Compound & Symmetry & Functional & Isotropic Eliashberg T$_{c}$ [K] \\
\hline
TiTa6W & R3m & isotropic Eliashberg theory in PBEsol & 7.9 \\